Calculated properties

formula	symmetry	theory	net spin moment [μB/atom]
Rb2LiSb	Cmcm	r2SCAN+rVV10	0.00